We ran r2SCAN+U on CuMgMn3O8 (space group Cm, No. 8) and found that its enthalpy of formation is -1.8 eV per atom. When C8H5ClN2O (space group P21/c, No. 14) is calculated with r2SCAN+rVV10, the enthalpy of formation is -0.1 eV per atom. When Fr2NpO3 (space group Cmc21, No. 36) is calculated with r2SCAN+U, the enthalpy of formation is -2.4 eV per atom. When RuRh9Pt2 (space group P4/mmm, No. 123) is calculated with r2SCAN, the enthalpy of formation is 0.0 eV per atom. When KCo2PdCl8 (space group P-1) is calculated with r2SCAN+U+rVV10, the enthalpy of formation is -1.0 eV per atom. When CaPt2Al2 (space group I4/mmm, No. 139) is calculated with r2SCAN, the enthalpy of formation is -1.1 eV per atom. We ran r2SCAN+rVV10 on C30H34N8O8 (space group P-1, No. 2) and found that its enthalpy of formation is -0.2 eV per atom. When Dy3CuSiSe7 (space group P63, No. 173) is calculated with r2SCAN, the enthalpy of formation is -1.5 eV per atom. We ran r2SCAN on Pd7SbP2 (space group I4/mmm, No. 139) and found that its enthalpy of formation is -0.5 eV per atom. When Hf2Co3Ni (space group R-3m) is calculated with r2SCAN, the enthalpy of formation is -0.3 eV per atom. When C14H12ClIN2O3 (space group P-1, No. 2) is calculated with r2SCAN+rVV10, the enthalpy of formation is -0.2 eV per atom. We ran r2SCAN+rVV10 on Cs6WP4 (space group P63mc, No. 186) and found that its enthalpy of formation is -0.6 eV per atom.